Simulation summary

| compound | system | functional | remark | one-third of the trace of the ¹⁷O hyperfine tensor [MHz] | ¹⁷O hyperfine coupling A$_{xx}$ (smallest-magnitude principal value) [MHz] | oxygen-17 principal hyperfine parameter A of intermediate magnitude [MHz] | largest-magnitude principal component of the oxygen-17 hyperfine interaction [MHz] |
|---|---|---|---|---|---|---|---|
| amorphous InGaZnO4 of low density (5.24 g/cm³) | O atom (neighbours Ga at 1.83 Å (which has 4 O), Ga at 1.86 Å (3 O), In at 2.22 Å (6 O); 3.11 Å from the defect) at an O vacancy (charge +1; the missing O was bonded to 2 In and 1 Ga; nearest metals In at 2.4 Å, In at 2.5 Å, Ga at 3.1 Å, Ga at 3.1 Å and In at 3.5 Å) | LAK on r2SCAN geometries | not checked against measurements; a learned potential made the glass; this form is never the stable one in HSE06 | -56.4 | -45.6 | -45.8 | -77.7 |